Computed values

According to r2SCAN meta-GGA, Bi2TaNbO8 (P2/c) has a formation energy from the elements of -2.25 eV per atom. At the r2SCAN+D3(BJ) level, CuInBr4 (C2/m) (+1.2% (100) biaxial strain) shows a V/N of 27.1 A^3/atom. At the N12 level, Ga4P2AsSb (P3m1) (+1.5% (0001) biaxial strain) shows a V/N of 23.1 A^3/atom. At the HSE06 hybrid DFT level, SrMg6Zn4 (P-6m2) shows a V/N of 21.8 A^3/atom.